## CuAu-ordered AlGaAs2, Ir substitutional on Ga (Ir_Ga), alloy with an ordered atomic arrangement
r²SCAN results
Bader charge on Ir for defect charge state q = +2: -0.19 e
Bader charge on Ir for defect charge state q = +1: -0.20 e

## HfO2 (Pca21), Y on Hf's site, charge +1, spin 1, about C1 symmetry, nucleus: O with 2 Hf at 2.11 to 2.14 Å, 1 O at 2.32 Å and 1 Y at 2.37 Å, 4.39 Å from the atom with the most spin
r²SCAN on HSE06 geometries results
remark: a lower, rearranged state exists; the defect's images may have set the spin's place; the electron may be partly the host's own; in a test radical the isotropic part was over 25% off the all-electron value
a_iso(¹⁷O): -37.8 MHz
¹⁷O anisotropic HFCC A_aniso (A∥ = A_iso + 2A_aniso): -40.1 MHz

## NH3-promoted Si–N hydrolysis of the silicon nitride model cluster Si(NH2)(OH)2-NH2 in water, 3 added explicit waters, c(etchant) = 1 mol/L, along the associative path
DLPNO-CCSD(T)/CBS//B3LYP-D4 plus ωB97M-V/SMD solvation results
remark: this method missed its lab check; in ωB97M-V/SMD it lies below a neighboring minimum, so is no barrier from that side
Gibbs free energy of the second transition state (H transfer) relative to the separated reactants at 25 °C: 20.5 kJ/mol

## α-cristobalite SiO2(101) surface with 4.9 single silanol groups/nm², reaction O-SiI3* + H2O → O-SiI2(OH)* + HI (co-reactant's ligand exchange; following O-H* + SiI4 → O-SiI3* + HI; the grafted Si is bonded to one O of the surface), periodic cell with a 1.63 nm² cross section
transition-state theory on HSE06-D3(BJ)//r²SCAN+rVV10 with a ωB97M-V cluster correction results
remark: r2SCAN+rVV10 missed its lab check on barriers
decadic logarithm of the unimolecular rate constant (s⁻¹) for reaction of the adsorbed complex at 300 °C: 4.0
decadic logarithm of the unimolecular rate constant (s⁻¹) for reaction of the adsorbed complex at 400 °C: 5.1